{"compound": "outward hopping of N atoms at the RhAl(110) surface with Al/Rh termination", "system": "1.3 N atoms/nm², from its most stable site up to 2.15 Å deep to that on the surface", "method": "rev-vdW-DF2 + harmonic transition-state theory", "remark": "not checked against measurements", "log10 of the rate constant in s⁻¹ (200 °C)": 10.0, "log10 of the rate constant in s⁻¹ (300 °C)": 10.5, "log10 of the rate constant in s⁻¹ (400 °C)": 10.9}
{"compound": "outward hopping of O atoms at the IrAl(110) surface with Al/Ir termination", "system": "the most weakly bound atom of an adsorbed layer of 5.9 O atoms/nm² (3 per cell), with the others left on the surface, from its most stable site 2.15 to 4.3 Å deep to that up to 2.15 Å deep", "method": "RPBE + harmonic transition-state theory on rescaled rev-vdW-DF2 geometries and vibrations", "remark": "not checked against measurements; a whole plane shifted sideways, so it may depend on the slab's size; the saddle leads to a state with another adatom moved", "log10 of the rate constant in s⁻¹ (200 °C)": 6.3, "log10 of the rate constant in s⁻¹ (300 °C)": 7.5, "log10 of the rate constant in s⁻¹ (400 °C)": 8.3}
{"compound": "diffusion of subsurface H toward the Rh(100) surface", "system": "the most weakly bound atom of an adsorbed layer of 15.5 H atoms/nm² (9 per cell), with the others left on the surface, from its most stable site up to 2.15 Å deep to that on the surface, no tunneling", "method": "rev-vdW-DF2 + harmonic transition-state theory", "remark": "not checked against measurements", "log10 of the rate constant in s⁻¹ (200 °C)": 9.6, "log10 of the rate constant in s⁻¹ (300 °C)": 10.1, "log10 of the rate constant in s⁻¹ (400 °C)": 10.5}
{"compound": "inward diffusion of Cl at the Ru(0001) surface", "system": "1.7 Cl atoms/nm², from its most stable site on the surface to that 2.15 to 4.3 Å deep", "method": "r²SCAN+rVV10 + harmonic transition-state theory on rescaled rev-vdW-DF2 geometries and vibrations", "remark": "not checked against measurements; rough, as the saddle is mainly a motion of other atoms; the saddle leads to a state with a displaced host atom", "log10 of the rate constant in s⁻¹ (200 °C)": -89.3, "log10 of the rate constant in s⁻¹ (300 °C)": -71.6, "log10 of the rate constant in s⁻¹ (400 °C)": -59.2}
{"compound": "outward diffusion of O at the Si-terminated C49-TiSi2(021) surface", "system": "axes a < c < b, 1.2 O atoms/nm², from its most stable site 2.37 to 4.73 Å deep to that up to 2.37 Å deep", "method": "RPBE + harmonic transition-state theory on rescaled rev-vdW-DF2 geometries and vibrations", "remark": "not checked against measurements; the real surface would probably be partly covered by its own adatoms", "log10 of the rate constant in s⁻¹ (200 °C)": 8.9, "log10 of the rate constant in s⁻¹ (300 °C)": 9.7, "log10 of the rate constant in s⁻¹ (400 °C)": 10.2}
{"compound": "inward diffusion of O at the TiN(100) surface", "system": "the most weakly bound atom of an adsorbed layer of 5.6 O atoms/nm² (4 per cell), with the others left on the surface, from its most stable site on the surface to that up to 2.15 Å deep", "method": "BEEF-vdW + harmonic transition-state theory on rescaled rev-vdW-DF2 geometries and vibrations", "remark": "not checked against measurements; metastable, as a structure with a displaced host atom lies lower; a lower route may have been missed", "log10 of the rate constant in s⁻¹ (200 °C)": -17.0, "log10 of the rate constant in s⁻¹ (300 °C)": -11.9, "log10 of the rate constant in s⁻¹ (400 °C)": -8.3}
{"compound": "B migration toward the interior of RuAl at its Al/Ru-terminated (110) facet", "system": "1.3 B atoms/nm², from its most stable site on the surface to that up to 2.15 Å deep", "method": "BEEF-vdW + harmonic transition-state theory on rescaled rev-vdW-DF2 geometries and vibrations", "remark": "not checked against measurements", "log10 of the rate constant in s⁻¹ (200 °C)": 4.2, "log10 of the rate constant in s⁻¹ (300 °C)": 5.7, "log10 of the rate constant in s⁻¹ (400 °C)": 6.7}
{"compound": "InGaZnO4 in the amorphous state", "system": "reaction Ga-O + NH3 → Ga-NH2 + H-O of one molecule with one Ga-O bond, at one 1.85 Å bond picked for a low product, with the attacked Ga bonded to 5 O, and the leaving O to 1 Ga and 2 In at angles of 97° and 150° to the bond", "method": "transition-state theory on r²SCAN+rVV10", "remark": "not checked against measurements; a learned potential made the glass; other bonds change too; may be several orders of magnitude too high; the search is unsure in glasses with a metal; includes the molecule's move from another atom, where it may react more easily; the attacked bond doesn't fully break; no tunnelling or back reaction", "log10 of the rate constant in s⁻¹ (once the molecule is beside the bond, 25 °C)": -10.4}
{"compound": "N migration toward the interior of molybdenum at its stepped (321) surface", "system": "the most weakly bound atom of an adsorbed layer of 10.8 N atoms/nm² (6 per cell), with the others left on the surface, from its most stable site up to 2.15 Å deep to that 2.15 to 4.3 Å deep", "method": "rev-vdW-DF2 + harmonic transition-state theory", "remark": "not checked against measurements; metastable, as a structure with another adatom moved lies lower; a whole plane shifted sideways, so it may depend on the slab's size", "log10 of the rate constant in s⁻¹ (200 °C)": -6.6, "log10 of the rate constant in s⁻¹ (300 °C)": -3.2, "log10 of the rate constant in s⁻¹ (400 °C)": -0.8}
{"compound": "outward C transport at the MnP-type RhSi(011) surface terminated by Si", "system": "axes b < a < c, 1.3 C atoms/nm², from its most stable site 2.15 to 4.3 Å deep to that up to 2.15 Å deep", "method": "RPBE + harmonic transition-state theory on rescaled rev-vdW-DF2 geometries and vibrations", "remark": "not checked against measurements; a whole plane shifted sideways, so it may depend on the slab's size", "log10 of the rate constant in s⁻¹ (200 °C)": 1.6, "log10 of the rate constant in s⁻¹ (300 °C)": 3.7, "log10 of the rate constant in s⁻¹ (400 °C)": 5.1}
{"compound": "BPSG with an atomic ratio B:P:Si = 3:2:14 (modeled as Si28B6P4O75)", "system": "reaction P=O + HCl → P(Cl)-OH of one molecule with one P=O bond, at one 1.45 Å bond picked for a low transition state and for a low product, with the attacked P bonded to 4 O, and the double bond's O to 1 P", "method": "transition-state theory on r²SCAN+rVV10", "remark": "not checked against measurements; the glass is a bond-switching model; may be several orders of magnitude too high; no tunnelling or back reaction", "log10 of the rate constant in s⁻¹ (once the molecule is beside the bond, 25 °C)": -8.2, "log10 of the rate per bond in s⁻¹ (in equilibrium with the gas at 1 bar, 25 °C)": -8.2}
{"compound": "N in-diffusion at Al-terminated Al3Ti(110)", "system": "1.4 N atoms/nm², from its most stable site up to 2.15 Å deep to that 2.15 to 5 Å deep", "method": "BEEF-vdW + harmonic transition-state theory on rescaled rev-vdW-DF2 geometries and vibrations", "remark": "not checked against measurements", "log10 of the rate constant in s⁻¹ (200 °C)": -3.3, "log10 of the rate constant in s⁻¹ (300 °C)": -0.5, "log10 of the rate constant in s⁻¹ (400 °C)": 1.5}
{"compound": "amorphous SiO2 with one OH group per six Si atoms (Si36O75H6 model)", "system": "reaction Si-O + H2S → Si-SH + H-O of one molecule with one Si-O bond, at one 1.61 Å bond picked as typical, with the attacked Si bonded to 4 O, and the leaving O to 2 Si at an angle of 150° to the bond", "method": "transition-state theory on r²SCAN+rVV10", "remark": "not checked against measurements; the glass is a bond-switching model; may be several orders of magnitude too high; no tunnelling or back reaction", "log10 of the rate constant in s⁻¹ (once the molecule is beside the bond, 25 °C)": -34.5, "log10 of the rate per bond in s⁻¹ (in equilibrium with the gas at 1 bar, 25 °C)": -34.6}
{"compound": "N migration toward the interior of Ti5Si3 at its Si/Ti-terminated (0001) facet", "system": "2.1 N atoms/nm², from its most stable site on the surface to that up to 2.15 Å deep", "method": "RPBE + harmonic transition-state theory on rescaled rev-vdW-DF2 geometries and vibrations", "remark": "not checked against measurements", "log10 of the rate constant in s⁻¹ (200 °C)": 6.5, "log10 of the rate constant in s⁻¹ (300 °C)": 7.6, "log10 of the rate constant in s⁻¹ (400 °C)": 8.4}
{"compound": "amorphous SiOₓ with x = 1.5 (modelled as Si44O66)", "system": "reaction Si-Si + H2 → Si-H + H-Si of one molecule with one Si-Si bond, at one 2.36 Å bond picked for a low transition state and for a low product, with the attacked Si bonded to 2 O and 2 Si, and the leaving Si to 2 O and 2 Si at angles of 100°, 101° and 108° to the bond", "method": "transition-state theory on r²SCAN+rVV10", "remark": "not checked against measurements; the glass is a bond-switching model; other bonds change too; may be several orders of magnitude too high; the highest of 2 saddles; no tunnelling or back reaction", "log10 of the rate constant in s⁻¹ (once the molecule is beside the bond, 25 °C)": -10.6, "log10 of the rate per bond in s⁻¹ (in equilibrium with the gas at 1 bar, 25 °C)": -23.6}